Relaxed structures from a DFT study of interstitial H in amorphous In-Si-Zn oxide (In:Si:Zn = 3:1:2)

They can include metastable forms and reference structures, such as a clean host or a free molecule. Learned potentials proposed many of the starting structures, and made any amorphous part.

A periodic cell (HIn30O85Si10Zn20, charge +1), relaxed in r2SCAN:
146
Lattice="12.1885 0 0 0 12.1885 0 0 0 12.1885" pbc="T T T"
O 0.02 1.4 0.143
O 6.409 5.822 0.105
In 3.24 9.155 0.239
H 10.688 11.363 0.196
Si 3.399 0.385 0.263
O 5.441 3.217 0.401
O 3.787 6.9 0.465
O 6.998 11.145 1.128
O 2.411 3.81 1.168
In 1.972 6.016 1.194
O 10.369 6.797 1.207
O 1.48 8.208 1.234
O 11.344 3.422 1.267
O 11.954 11.032 1.381
Zn 0.988 2.469 1.505
O 6.876 7.99 1.543
In 11.569 8.744 1.473
Zn 8.927 10.995 1.499
O 3.482 0.864 1.824
In 5.297 6.597 1.888
In 9.779 4.566 1.983
Zn 6.655 0.549 2.241
In 4.2 2.963 2.196
O 3.923 9.81 2.188
Zn 8.647 7.551 2.256
O 9.595 9.326 2.298
In 6.002 9.753 2.34
O 8.729 0.444 2.521
O 0.817 1.005 2.785
Si 0.329 11.636 2.796
O 8.544 3.072 2.906
O 5.907 2.081 2.979
O 5.154 4.86 2.985
O 8.383 5.76 3.03
O 1.585 5.948 3.224
In 2.152 8.626 3.197
O 1.635 10.739 3.194
O 3.83 7.234 3.32
In 3.567 11.584 3.445
Si 9.041 1.632 3.539
O 11.961 8.254 3.58
O 5.697 11.479 3.648
In 6.81 3.852 3.773
O 10.592 1.978 3.891
O 3.189 3.246 4.027
O 10.905 4.73 3.97
O 11.424 11.364 3.994
Zn 1.746 1.926 4.221
O 6.292 8.66 4.186
In 10.29 9.55 4.305
In 3.372 5.305 4.536
In 0.263 6.426 4.75
Si 11.072 3.259 4.764
O 8.796 7.944 4.807
O 8.229 1.345 4.931
Zn 4.603 8.122 4.905
O 2.981 0.658 4.988
In 9.232 5.892 4.971
O 3.09 9.404 5
O 8.141 10.359 5.021
O 0.427 3.007 5.123
Si 7.509 8.877 5.247
In 6.76 12.026 5.409
Zn 4.319 2.111 5.65
O 5.893 3.233 5.564
O 7.619 4.932 5.704
O 4.445 6.559 5.941
Zn 11.987 11.513 5.881
O 1.723 5.479 5.987
O 10.096 3.422 6.051
O 0.999 8.143 6.133
O 10.855 6.386 6.235
Si 2.147 9.29 6.349
O 10.762 9.831 6.302
O 5.067 0.389 6.586
O 1.441 10.748 6.632
Si 6.796 3.934 6.738
O 6.885 8.583 6.734
O 3.511 3.472 6.824
Zn 2.954 0.036 6.876
O 10.851 0.476 6.926
In 1.487 3.483 6.906
In 9.068 1.675 6.962
Zn 9.626 11.078 7.263
O 7.786 11.984 7.274
Zn 10.596 4.755 7.459
Zn 2.253 6.717 7.494
In 11.357 8.119 7.485
O 1.512 1.43 7.564
O 7.535 2.827 7.613
O 3.094 8.777 7.561
In 5.452 6.869 7.7
O 6 4.843 7.826
O 12.041 3.7 8.134
Zn 5.959 0.248 8.322
Zn 11.769 1.52 8.454
O 9.427 8.291 8.523
O 0.594 6.645 8.616
In 7.491 9.519 8.607
In 4.214 4.01 8.686
O 3.704 6.195 8.726
O 9.303 5.048 8.807
Zn 0.998 10.881 8.78
O 2.904 11.512 8.794
O 9.796 1.887 9.01
O 12.084 9.347 9.035
Zn 3.792 9.801 9.126
O 5.665 10.534 9.094
O 9.389 10.913 9.149
O 4.638 1.889 9.218
Zn 8.536 6.688 9.154
O 6.69 7.465 9.29
In 2.444 1.304 9.485
O 2.24 3.529 9.624
O 0.434 0.216 9.865
In 0.428 4.825 9.855
In 9.139 3.575 10.229
O 7.15 0.452 10.292
In 9.244 0.397 10.375
In 0.713 7.859 10.396
In 10.006 9.351 10.39
O 2.735 8.592 10.456
Zn 3.501 6.595 10.637
O 7.011 3.669 10.659
O 11.384 3.419 10.761
O 4.544 4.691 10.754
O 7.832 9.563 10.772
In 5.799 1.857 10.922
O 11.317 6.303 10.869
O 8.934 7.293 11.16
In 6.28 10.899 11.232
O 1.708 5.869 11.28
Zn 2.844 3.693 11.467
In 6.839 7.807 11.492
O 2.803 1.618 11.574
Si 5.931 4.455 11.606
O 11.607 8.992 11.626
O 9.565 1.994 11.802
Si 10.041 6.305 11.837
O 5.248 9.186 11.823
Zn 0.621 11.85 11.766
O 4.923 0.185 11.922
O 9.834 11.198 11.931
Si 11.095 2.533 12.079
O 9.33 4.854 12.067
O 2.485 11.249 12.186

A periodic cell (HIn30O85Si10Zn20, charge +1), relaxed in HSE06:
146
Lattice="12.1885 0 0 0 12.1885 0 0 0 12.1885" pbc="T T T"
O 2.509 11.244 0
O 0.009 1.413 0.142
O 6.394 5.816 0.101
In 3.249 9.147 0.236
H 10.694 11.37 0.178
Si 3.418 0.38 0.255
O 5.4 3.214 0.372
O 3.779 6.898 0.476
O 6.999 11.121 1.14
O 2.409 3.814 1.166
In 1.973 6.022 1.193
O 10.376 6.807 1.197
O 1.487 8.22 1.244
O 11.326 3.421 1.269
O 11.971 11.031 1.378
Zn 0.968 2.479 1.505
In 11.576 8.748 1.475
Zn 8.938 11.011 1.498
O 6.853 7.989 1.551
O 3.499 0.869 1.809
In 5.289 6.593 1.884
In 9.782 4.577 1.99
Zn 6.661 0.548 2.243
In 4.199 2.978 2.194
Zn 8.651 7.566 2.233
O 3.943 9.811 2.183
O 9.607 9.338 2.305
In 6.01 9.755 2.369
O 8.725 0.475 2.507
O 0.831 1 2.785
Si 0.347 11.63 2.792
O 5.907 2.098 2.947
O 8.542 3.098 2.921
O 5.172 4.862 2.974
O 8.423 5.789 3.03
O 1.585 5.975 3.218
In 2.176 8.633 3.184
O 1.66 10.743 3.182
O 3.841 7.232 3.32
In 3.576 11.605 3.418
Si 9.038 1.652 3.535
O 11.954 8.249 3.578
O 5.697 11.493 3.651
In 6.796 3.838 3.776
O 10.588 1.99 3.886
O 3.189 3.275 4.013
O 10.91 4.733 3.982
O 11.447 11.343 3.988
Zn 1.762 1.934 4.22
O 6.295 8.686 4.21
In 10.306 9.534 4.305
In 3.361 5.323 4.526
In 0.262 6.434 4.749
Si 11.075 3.263 4.765
O 8.795 7.962 4.824
O 8.229 1.352 4.919
Zn 4.607 8.117 4.912
O 3.003 0.662 4.974
In 9.227 5.91 4.969
O 3.061 9.364 5.002
O 8.134 10.374 5.045
O 0.427 3 5.122
Si 7.513 8.892 5.267
In 6.768 12.04 5.407
O 5.902 3.223 5.565
Zn 4.324 2.11 5.676
O 7.624 4.924 5.687
O 4.465 6.546 5.933
Zn 11.968 11.503 5.884
O 1.722 5.484 5.974
O 10.112 3.413 6.057
O 10.847 6.392 6.228
O 0.971 8.14 6.151
O 10.743 9.824 6.302
Si 2.126 9.278 6.351
O 5.079 0.378 6.585
O 1.435 10.741 6.625
Si 6.805 3.933 6.728
O 6.895 8.585 6.749
O 3.492 3.46 6.838
Zn 2.946 0.028 6.864
O 10.843 0.469 6.938
In 1.477 3.484 6.898
In 9.074 1.681 6.96
Zn 9.606 11.081 7.267
O 7.799 12.037 7.258
Zn 10.597 4.754 7.461
Zn 2.233 6.718 7.502
In 11.346 8.123 7.492
O 1.518 1.438 7.567
O 7.559 2.847 7.601
O 3.075 8.774 7.559
In 5.448 6.837 7.701
O 5.991 4.826 7.813
O 12.058 3.717 8.139
Zn 5.993 0.202 8.307
Zn 11.772 1.518 8.458
O 9.431 8.28 8.545
O 0.584 6.645 8.629
In 7.479 9.458 8.64
In 4.201 4.008 8.685
O 3.7 6.189 8.716
O 9.302 5.03 8.815
Zn 1.001 10.881 8.78
O 2.909 11.514 8.785
O 9.793 1.88 9.018
O 12.076 9.345 9.038
Zn 3.788 9.801 9.122
O 5.684 10.514 9.098
O 4.624 1.911 9.231
Zn 8.548 6.673 9.182
O 9.348 10.896 9.154
O 6.681 7.44 9.289
In 2.453 1.306 9.471
O 2.237 3.533 9.642
O 0.457 0.222 9.863
In 0.433 4.825 9.868
In 9.145 3.573 10.235
O 7.146 0.439 10.307
In 9.23 0.394 10.363
In 0.695 7.858 10.397
In 9.997 9.352 10.391
O 2.713 8.59 10.467
Zn 3.474 6.592 10.632
O 7.013 3.658 10.677
O 4.547 4.704 10.737
O 11.38 3.429 10.767
O 7.827 9.538 10.789
In 5.802 1.855 10.906
O 11.299 6.299 10.855
O 8.913 7.271 11.171
In 6.286 10.886 11.243
O 1.683 5.893 11.292
Zn 2.874 3.663 11.474
In 6.828 7.795 11.499
O 2.803 1.595 11.562
Si 5.921 4.452 11.598
O 11.576 8.964 11.629
O 9.563 1.994 11.787
Si 10.04 6.302 11.839
O 5.239 9.172 11.781
Zn 0.653 11.882 11.77
O 4.94 0.186 11.915
O 9.839 11.211 11.921
Si 11.083 2.541 12.078
O 9.339 4.851 12.081

A periodic cell (HIn30O85Si10Zn20, charge +1), relaxed in r2SCAN:
146
Lattice="12.1885 0 0 0 12.1885 0 0 0 12.1885" pbc="T T T"
O 2.391 11.223 0.019
O 12.115 1.36 0.129
O 6.398 5.82 0.119
Si 3.331 0.328 0.241
In 3.224 9.212 0.262
O 5.42 3.198 0.418
O 3.802 6.921 0.49
O 11.316 3.422 1.203
O 2.355 3.823 1.167
In 1.972 6.024 1.174
O 10.358 6.738 1.21
O 1.497 8.195 1.238
O 6.897 11.434 1.16
Zn 9.934 11.234 1.288
Zn 0.94 2.418 1.423
In 11.589 8.619 1.477
O 11.903 10.99 1.479
O 6.924 7.986 1.594
H 7.746 11.782 1.564
O 3.69 0.737 1.812
In 9.731 4.528 1.93
In 5.316 6.604 1.91
Zn 5.841 0.603 2.102
In 4.132 3.079 2.209
O 9.669 9.368 2.229
O 3.913 9.763 2.235
O 8.973 0.314 2.336
Zn 8.693 7.573 2.303
In 6.006 9.759 2.268
O 0.924 0.953 2.738
O 8.457 2.972 2.692
Si 0.362 11.61 2.843
O 5.173 4.869 3.004
O 8.353 5.704 3.021
O 5.754 2.134 3.102
O 1.627 6.096 3.231
In 2.165 8.506 3.224
O 1.602 10.638 3.228
Si 9.05 1.565 3.335
O 3.909 7.222 3.383
O 11.934 8.216 3.591
O 5.629 11.447 3.629
In 3.493 11.452 3.565
O 10.568 2.033 3.749
In 6.846 3.838 3.754
O 10.908 4.753 3.91
O 3.121 3.309 4.028
O 11.445 11.419 4.038
Zn 1.734 1.934 4.207
O 6.297 8.755 4.195
In 10.312 9.577 4.255
In 3.399 5.334 4.602
O 8.236 1.308 4.731
Si 11.047 3.268 4.679
O 8.786 7.958 4.684
In 0.235 6.418 4.75
In 9.226 5.901 4.947
Zn 4.649 8.16 4.94
O 2.971 0.68 4.987
O 3.112 9.435 5.006
O 0.386 2.993 5.086
O 8.178 10.38 5.099
Si 7.534 8.892 5.239
In 6.74 12.086 5.304
Zn 4.327 2.144 5.623
O 5.923 3.247 5.566
O 7.585 5.01 5.708
Zn 11.989 11.505 5.925
O 10.051 3.445 5.953
O 1.698 5.495 5.983
O 4.404 6.627 6.008
O 1.009 8.165 6.116
O 10.83 6.39 6.224
Si 2.151 9.312 6.348
O 10.759 9.812 6.271
O 5.056 0.402 6.57
O 1.458 10.772 6.637
Si 6.797 3.983 6.738
O 6.957 8.52 6.73
O 3.503 3.542 6.769
Zn 2.972 0.097 6.909
O 10.81 0.482 6.876
In 9.052 1.71 6.856
In 1.468 3.485 6.864
Zn 9.514 11.086 7.091
O 7.764 12.15 7.145
Zn 10.556 4.742 7.418
Zn 2.266 6.738 7.487
In 11.364 8.129 7.487
O 1.522 1.458 7.551
O 7.59 2.907 7.596
O 3.079 8.792 7.568
In 5.465 6.877 7.744
O 5.969 4.851 7.835
O 12.017 3.713 8.083
Zn 6.042 0.196 8.249
Zn 11.732 1.531 8.407
O 0.598 6.672 8.607
O 9.484 8.239 8.571
In 7.532 9.427 8.633
In 4.157 4.032 8.677
O 3.698 6.208 8.747
O 9.289 5.031 8.788
Zn 1.011 10.903 8.773
O 2.905 11.54 8.817
O 9.764 1.878 8.936
O 5.681 10.469 9.047
O 9.198 10.843 8.968
O 12.082 9.38 9.05
Zn 3.773 9.819 9.112
O 4.519 1.958 9.22
Zn 8.576 6.671 9.22
O 6.701 7.463 9.345
In 2.36 1.316 9.536
O 2.183 3.549 9.634
O 0.392 0.253 9.796
In 0.388 4.829 9.831
In 9.209 0.364 10.247
O 7.088 0.474 10.172
In 9.088 3.542 10.177
In 0.741 7.859 10.393
In 10.069 9.446 10.359
O 2.794 8.601 10.472
O 11.362 3.385 10.703
O 6.961 3.666 10.651
Zn 3.513 6.604 10.663
O 4.508 4.694 10.787
O 7.849 9.597 10.84
In 5.735 1.871 10.862
O 11.303 6.284 10.855
In 6.26 10.918 11.129
O 8.93 7.298 11.182
O 1.697 5.897 11.268
Zn 2.818 3.696 11.464
Si 5.905 4.452 11.625
In 6.88 7.835 11.558
O 11.64 8.94 11.641
O 10.207 11.286 11.556
O 2.727 1.628 11.655
O 9.5 1.997 11.731
Zn 0.086 11.731 11.666
O 4.835 0.153 11.776
Si 10.029 6.283 11.822
Si 11.034 2.519 12.025
O 9.3 4.838 12.02
O 5.33 9.288 12.048

A periodic cell (HIn30O85Si10Zn20, charge +1), relaxed in HSE06:
146
Lattice="12.1885 0 0 0 12.1885 0 0 0 12.1885" pbc="T T T"
O 2.479 11.194 0.009
O 12.115 1.394 0.113
O 6.384 5.828 0.11
Si 3.371 0.317 0.245
In 3.241 9.195 0.257
O 5.375 3.215 0.382
O 3.793 6.915 0.503
O 11.309 3.43 1.209
O 2.366 3.826 1.164
In 1.973 6.026 1.171
O 10.373 6.747 1.197
O 1.5 8.202 1.242
O 6.913 11.382 1.196
Zn 9.934 11.239 1.301
Zn 0.934 2.425 1.424
In 11.596 8.616 1.476
O 11.909 11.009 1.462
O 6.901 7.995 1.598
H 7.744 11.754 1.603
O 3.687 0.733 1.819
In 9.743 4.543 1.941
In 5.309 6.607 1.903
Zn 5.828 0.588 2.077
In 4.145 3.104 2.21
O 9.69 9.367 2.238
O 3.939 9.752 2.236
O 8.969 0.339 2.331
Zn 8.694 7.584 2.277
In 6.015 9.757 2.32
O 0.925 0.956 2.741
O 8.475 2.999 2.717
Si 0.374 11.61 2.83
O 5.777 2.151 3.034
O 5.2 4.877 2.987
O 8.398 5.737 3.019
O 1.623 6.112 3.221
In 2.184 8.506 3.206
O 1.62 10.642 3.193
Si 9.051 1.578 3.34
O 3.912 7.212 3.385
In 3.492 11.464 3.545
O 11.936 8.209 3.588
O 5.618 11.461 3.641
In 6.842 3.826 3.748
O 10.568 2.031 3.764
O 10.911 4.748 3.932
O 3.129 3.337 4.016
O 11.466 11.392 4.024
Zn 1.755 1.945 4.202
O 6.3 8.764 4.221
In 10.33 9.554 4.257
In 3.393 5.352 4.593
O 8.229 1.313 4.726
Si 11.052 3.265 4.691
In 0.238 6.422 4.75
O 8.789 7.971 4.709
In 9.222 5.917 4.946
Zn 4.644 8.159 4.946
O 2.98 0.677 4.982
O 3.078 9.405 4.997
O 0.393 2.986 5.088
O 8.171 10.391 5.095
Si 7.541 8.905 5.257
In 6.748 12.091 5.301
O 5.907 3.247 5.544
Zn 4.326 2.135 5.658
O 7.604 4.967 5.676
Zn 11.972 11.498 5.917
O 10.075 3.425 5.975
O 1.703 5.499 5.97
O 4.438 6.61 5.996
O 0.988 8.16 6.138
O 10.827 6.394 6.217
Si 2.132 9.304 6.346
O 10.748 9.802 6.269
O 5.069 0.394 6.57
O 1.449 10.765 6.631
Si 6.793 3.967 6.713
O 6.969 8.536 6.744
O 3.479 3.519 6.792
Zn 2.957 0.092 6.907
O 10.803 0.475 6.885
In 9.056 1.71 6.858
In 1.456 3.487 6.861
Zn 9.512 11.083 7.099
O 7.776 12.157 7.129
Zn 10.556 4.745 7.427
Zn 2.242 6.743 7.493
In 11.357 8.131 7.498
O 1.518 1.468 7.567
O 7.575 2.886 7.563
O 3.072 8.796 7.557
In 5.462 6.844 7.746
O 5.963 4.829 7.81
O 12.035 3.74 8.095
Zn 6.069 0.145 8.232
Zn 11.73 1.532 8.407
O 0.588 6.68 8.62
O 9.492 8.239 8.591
In 4.142 4.032 8.677
O 3.691 6.199 8.728
In 7.525 9.399 8.652
O 9.264 5.015 8.781
Zn 1.01 10.905 8.773
O 2.902 11.545 8.813
O 9.756 1.879 8.942
O 9.171 10.836 8.974
O 12.073 9.383 9.056
Zn 3.763 9.818 9.112
O 5.69 10.46 9.059
Zn 8.587 6.666 9.237
O 4.496 1.986 9.254
O 6.692 7.449 9.333
In 2.359 1.318 9.537
O 2.179 3.553 9.668
O 0.397 0.257 9.796
In 0.4 4.836 9.849
In 9.194 0.369 10.237
O 7.086 0.463 10.18
In 9.099 3.552 10.187
In 0.721 7.865 10.399
In 10.06 9.456 10.357
O 2.774 8.591 10.475
O 11.35 3.413 10.709
O 6.965 3.667 10.664
Zn 3.482 6.602 10.652
In 5.752 1.878 10.846
O 4.513 4.723 10.762
O 11.276 6.283 10.832
O 7.844 9.582 10.841
In 6.264 10.909 11.136
O 8.903 7.276 11.196
O 1.664 5.936 11.28
Zn 2.874 3.649 11.475
O 2.746 1.595 11.649
Si 5.896 4.464 11.61
In 6.867 7.833 11.554
O 11.605 8.921 11.642
O 10.182 11.297 11.55
Zn 0.021 11.772 11.649
O 9.503 2.006 11.721
O 4.902 0.184 11.831
Si 10.025 6.283 11.823
Si 11.025 2.544 12.025
O 9.308 4.837 12.039
O 5.32 9.268 11.989

A periodic cell (HIn30O85Si10Zn20, charge +1), relaxed in r2SCAN:
146
Lattice="12.1885 0 0 0 12.1885 0 0 0 12.1885" pbc="T T T"
O 12.041 1.478 0.04
H 8.193 5.206 0.039
O 2.486 11.191 0.045
O 6.533 5.733 0.104
Si 3.355 0.328 0.291
In 3.242 9.203 0.261
O 5.406 3.197 0.387
O 3.852 6.85 0.489
O 7.156 11.151 1.082
O 11.235 3.494 1.167
O 2.381 3.789 1.194
In 2.014 6.01 1.216
O 10.415 6.781 1.253
O 1.529 8.203 1.259
Zn 9.233 11.13 1.25
Zn 0.92 2.426 1.366
In 11.62 8.774 1.511
O 11.915 10.995 1.463
O 6.899 7.952 1.564
O 3.501 0.848 1.845
In 5.342 6.556 1.933
In 9.868 4.66 2.122
Zn 6.779 0.543 2.191
In 4.215 2.924 2.204
O 3.992 9.789 2.241
Zn 8.681 7.646 2.332
O 9.624 9.39 2.29
In 6.084 9.784 2.284
O 8.859 0.506 2.404
O 0.833 1.011 2.72
Si 0.373 11.633 2.817
O 8.56 3.138 2.882
O 5.944 2.032 2.972
O 5.22 4.807 3.016
O 8.457 5.857 3.085
O 1.626 5.974 3.25
In 2.228 8.625 3.208
O 1.686 10.742 3.208
O 3.891 7.202 3.343
Si 9.112 1.684 3.449
In 3.626 11.584 3.45
O 11.993 8.267 3.605
O 5.772 11.507 3.608
O 10.65 2.061 3.815
In 6.809 3.744 3.864
O 10.993 4.781 4.003
O 11.491 11.389 4.041
O 3.249 3.236 4.052
Zn 1.782 1.915 4.156
O 6.35 8.767 4.205
In 10.343 9.582 4.294
In 3.382 5.302 4.566
O 8.288 1.373 4.828
Si 11.136 3.289 4.754
In 0.287 6.459 4.768
O 8.82 8.011 4.832
Zn 4.688 8.112 4.898
O 2.991 0.653 4.987
In 9.208 5.947 5.042
O 3.126 9.352 5.027
O 0.477 2.982 5.114
O 8.182 10.424 5.213
Si 7.536 8.93 5.306
In 6.735 12.127 5.371
Zn 4.304 2.1 5.7
O 6.038 3.03 5.72
O 7.578 4.929 5.698
O 4.522 6.538 5.923
Zn 12.053 11.458 5.925
O 10.134 3.454 6.019
O 1.719 5.471 6.005
O 10.861 6.415 6.245
O 1.033 8.123 6.204
O 10.797 9.812 6.301
Si 2.203 9.258 6.386
O 5.02 0.337 6.623
O 1.504 10.716 6.673
O 10.842 0.44 6.836
O 3.519 3.507 6.806
Si 6.851 3.941 6.821
O 6.899 8.544 6.767
Zn 2.968 0.023 6.915
In 9.107 1.703 6.861
In 1.493 3.451 6.91
Zn 9.504 11.086 7.081
O 7.747 0.039 7.203
Zn 10.66 4.797 7.445
Zn 2.197 6.693 7.53
In 11.353 8.134 7.521
O 1.531 1.408 7.594
O 3.161 8.745 7.589
O 7.78 3.02 7.748
In 5.417 6.857 7.731
O 5.973 4.82 7.858
O 12.05 3.69 8.121
Zn 5.998 0.164 8.311
Zn 11.775 1.395 8.391
O 9.462 8.244 8.577
In 4.157 3.999 8.707
O 3.664 6.165 8.73
O 0.551 6.636 8.658
In 7.496 9.434 8.653
O 9.36 5.101 8.791
O 9.841 1.757 8.917
Zn 1.034 10.84 8.864
O 2.901 11.494 8.863
O 9.196 10.843 8.961
O 12.067 9.35 9.101
O 5.675 10.476 9.109
O 4.539 1.926 9.243
Zn 8.545 6.686 9.219
Zn 3.798 9.785 9.162
O 6.672 7.42 9.341
In 2.359 1.26 9.572
O 2.183 3.515 9.682
O 0.362 0.183 9.864
In 8.992 3.432 9.893
In 0.385 4.79 9.877
O 7.071 0.458 10.195
In 9.17 0.332 10.272
In 0.713 7.825 10.445
In 10.042 9.454 10.36
O 2.754 8.556 10.484
O 6.961 3.644 10.624
O 11.153 3.512 10.688
Zn 3.486 6.596 10.657
O 4.514 4.726 10.777
O 7.843 9.559 10.807
In 5.718 1.824 10.915
O 11.289 6.234 10.914
O 8.906 7.298 11.214
In 6.294 10.907 11.243
O 1.685 5.883 11.305
Zn 2.831 3.669 11.502
In 6.827 7.828 11.53
O 2.763 1.596 11.635
Si 5.898 4.425 11.589
O 9.383 2.048 11.676
O 11.552 8.864 11.663
O 10.064 11.261 11.656
Zn 12.059 11.787 11.761
O 4.904 0.164 11.941
Si 10.056 6.39 11.883
O 5.272 9.21 11.906
Si 10.901 2.6 11.995
O 9.15 4.955 12.161

A periodic cell (HIn30O85Si10Zn20, charge +1), relaxed in HSE06:
146
Lattice="12.1885 0 0 0 12.1885 0 0 0 12.1885" pbc="T T T"
O 12.025 1.499 0.032
O 9.15 4.963 0.003
O 2.552 11.173 0.05
H 8.196 5.209 0.052
O 6.525 5.733 0.097
Si 3.388 0.324 0.287
In 3.257 9.19 0.258
O 5.373 3.202 0.36
O 3.843 6.844 0.504
O 7.146 11.125 1.098
O 11.216 3.498 1.165
O 2.379 3.791 1.19
In 2.012 6.012 1.213
O 10.426 6.789 1.249
O 1.541 8.215 1.271
Zn 9.219 11.13 1.255
Zn 0.902 2.428 1.366
In 11.635 8.78 1.507
O 11.948 10.992 1.452
O 6.881 7.955 1.572
O 3.522 0.857 1.835
In 5.336 6.558 1.927
In 9.876 4.669 2.136
Zn 6.779 0.544 2.191
In 4.218 2.942 2.201
O 4.016 9.788 2.243
Zn 8.689 7.657 2.306
O 9.643 9.398 2.294
In 6.095 9.784 2.324
O 8.849 0.537 2.387
O 0.848 1.004 2.72
Si 0.397 11.624 2.809
O 5.946 2.053 2.942
O 8.563 3.16 2.91
O 5.241 4.813 2.995
O 8.497 5.883 3.091
O 1.633 6 3.243
In 2.265 8.629 3.194
O 1.714 10.744 3.199
Si 9.106 1.697 3.45
O 3.91 7.199 3.352
In 3.636 11.605 3.425
O 11.982 8.252 3.595
O 5.771 11.521 3.617
O 10.646 2.062 3.814
In 6.799 3.741 3.858
O 3.254 3.268 4.04
O 11.004 4.774 4.009
O 11.513 11.362 4.025
Zn 1.8 1.926 4.154
O 6.35 8.785 4.232
In 10.368 9.555 4.29
In 3.374 5.323 4.56
O 8.288 1.365 4.822
Si 11.138 3.285 4.754
In 0.288 6.463 4.763
O 8.819 8.028 4.845
Zn 4.691 8.107 4.917
O 3.014 0.66 4.974
In 9.2 5.969 5.044
O 3.101 9.315 5.032
O 0.477 2.971 5.115
O 8.169 10.435 5.238
Si 7.54 8.942 5.327
In 6.738 12.13 5.377
Zn 4.31 2.104 5.717
O 6.039 3.04 5.705
O 7.59 4.922 5.693
O 4.539 6.525 5.929
Zn 12.031 11.449 5.917
O 10.15 3.438 6.025
O 1.722 5.48 5.991
O 10.854 6.42 6.234
O 1.001 8.125 6.209
O 10.783 9.801 6.294
Si 2.175 9.25 6.385
O 5.032 0.335 6.625
O 1.495 10.715 6.661
O 10.831 0.43 6.842
O 3.496 3.489 6.826
Si 6.857 3.935 6.808
O 6.912 8.543 6.782
Zn 2.961 0.021 6.907
In 9.112 1.703 6.855
In 1.48 3.453 6.904
Zn 9.489 11.08 7.078
O 7.755 0.057 7.195
Zn 10.655 4.799 7.443
Zn 2.187 6.7 7.535
In 11.348 8.136 7.527
O 1.526 1.417 7.605
O 3.123 8.743 7.591
O 7.782 3.011 7.726
In 5.427 6.817 7.738
O 5.967 4.793 7.849
O 12.067 3.726 8.125
Zn 6.025 0.115 8.3
Zn 11.773 1.379 8.393
O 9.475 8.24 8.598
In 4.139 4 8.71
O 3.666 6.16 8.722
O 0.547 6.645 8.669
In 7.489 9.399 8.675
O 9.335 5.082 8.777
O 9.833 1.751 8.918
Zn 1.033 10.843 8.864
O 2.899 11.499 8.855
O 9.168 10.828 8.961
O 12.058 9.353 9.105
O 5.684 10.457 9.114
Zn 8.568 6.681 9.245
Zn 3.789 9.784 9.157
O 4.514 1.954 9.27
O 6.673 7.403 9.338
In 2.361 1.263 9.569
O 2.175 3.523 9.708
O 0.369 0.185 9.866
In 8.998 3.428 9.887
In 0.39 4.798 9.89
O 7.066 0.442 10.202
In 9.153 0.327 10.255
In 0.698 7.831 10.445
In 10.039 9.462 10.357
O 2.735 8.553 10.493
O 6.966 3.637 10.633
O 11.144 3.528 10.687
Zn 3.46 6.592 10.654
O 4.521 4.742 10.764
O 7.84 9.545 10.816
In 5.729 1.827 10.897
O 11.265 6.232 10.901
O 8.888 7.283 11.231
O 1.655 5.915 11.318
In 6.294 10.894 11.252
Zn 2.871 3.631 11.511
In 6.823 7.822 11.533
O 2.766 1.569 11.627
Si 5.894 4.428 11.579
O 10.047 11.27 11.645
O 9.378 2.055 11.654
O 11.527 8.845 11.663
Zn 12.026 11.814 11.757
O 4.939 0.181 11.945
Si 10.054 6.391 11.889
O 5.265 9.189 11.86
Si 10.886 2.616 11.988
